DFT results

Q: What does PBEsol give for ordered Zn₀.₂₅Cd₀.₂₅Hg₀.₅S (Pm) (1:1 superlattice)?
A: The average distance from Cd to its 4 nearest neighbors is 2.516 angstrom and the average distance from Zn to its 4 nearest neighbors is 2.358 angstrom.